DFT results

- MoGeO4 (space group I41md), (110) surface, 6.8 Å film: DFT-LDA calculated band gap 0.64 eV
- rhombohedral CuRh4 (space group R-3m, rhombohedral), (10-11) surface plane, 9.2 Å film: HSE12s calculated band gap 0.00 eV